Relaxed structures from a DFT study of the gas-phase protolysis Nb(CH3O)3F2 + CH3OH → Nb(CH3O)4F + HF

They can include metastable forms and fragments. Learned potentials proposed many of the starting structures.

A free molecule (3 C, 2 F, 9 H, 1 Nb and 3 O atoms, singlet), relaxed in ωB97X-D3(BJ):
18
pbc="F F F"
Nb 0 -0.167 0.868
C -0.839 -2.663 -0.735
H -0.709 -2.056 -1.646
H -1.88 -3.019 -0.674
H -0.165 -3.534 -0.773
O -0.54 -1.889 0.407
C -1.966 2.105 0.178
H -1.737 3.133 0.502
H -3.049 1.932 0.275
H -1.663 1.973 -0.873
O -1.27 1.19 0.998
C 2.805 0.681 -0.084
H 3.21 1.656 0.232
H 2.374 0.771 -1.095
H 3.621 -0.059 -0.095
O 1.81 0.269 0.829
F -0.005 -0.524 2.721
F 0.004 0.201 -1.035

A free molecule (4 C, 1 F, 12 H, 1 Nb and 4 O atoms, singlet), relaxed in ωB97X-D3(BJ):
22
pbc="F F F"
Nb 0.101 -0.229 0.111
C -0.4 -0.382 3.209
H -0.915 0.595 3.187
H 0.468 -0.318 3.886
H -1.094 -1.148 3.593
O 0.022 -0.719 1.918
C -1.262 -2.181 -1.824
H -0.748 -3.119 -2.088
H -2.346 -2.375 -1.767
H -1.067 -1.425 -2.602
O -0.8 -1.728 -0.569
C -1.317 2.492 -0.117
H -2.409 2.565 0.015
H -1.084 2.429 -1.193
H -0.852 3.4 0.302
O -0.834 1.357 0.567
C 2.933 0.073 -1.03
H 3.628 0.832 -0.635
H 2.443 0.462 -1.937
H 3.507 -0.833 -1.285
O 1.971 -0.24 -0.045
F 0.055 0.491 -1.695

The reactants' complex (4 C, 2 F, 13 H, 1 Nb and 4 O atoms, singlet), relaxed in ωB97X-D3(BJ):
24
pbc="F F F"
Nb 0.483 0.22 -0.372
C -1.417 -2.191 -0.043
H -2.423 -2.159 0.41
H -0.699 -2.589 0.695
H -1.452 -2.874 -0.909
O -1.033 -0.909 -0.465
C 2.431 -1.54 -1.933
H 2.629 -2.056 -0.978
H 3.381 -1.167 -2.348
H 1.984 -2.251 -2.647
O 1.551 -0.457 -1.731
C -0.518 3.075 -1.023
H -1.433 3.25 -0.431
H -0.632 3.556 -2.007
H 0.343 3.523 -0.498
O -0.31 1.698 -1.194
F 1.727 1.457 0.469
F 1.185 -1.025 0.937
C -1.241 0.168 2.462
H -1.493 0.707 3.388
H -2.165 -0.117 1.944
H -0.65 -0.732 2.69
O -0.521 1.033 1.575
H 0.273 1.379 2.009
